Ni₄CuAgAl₆ (#12) / r2SCAN / average distance from the Ni site to its 12 nearest neighbors: 2.655 Å